Formula  System  Theory  Remark  lg(k/s⁻¹) for the reaction starting from the adsorbed state, 250 °C
amorphous SiO2 surface with an OH density of 4.1 nm⁻²  reaction benzotriazole → C6H4N3* + H* (by N-H scission, opening one of the surface's Si-O bonds), surface cell area 1.45 nm², p = 10 Pa  transition-state theory on ωB97M-V//r²SCAN+rVV10  r2SCAN+rVV10 missed its lab check on sticking probabilities; one patch of a glass that a learned potential made; the slab has a lower form; with estimated vibrations  -5.9